First-principles data

crystal, method, lattice constant a [Å]
cubic Na3Bi, GGA-PBEsol, 7.599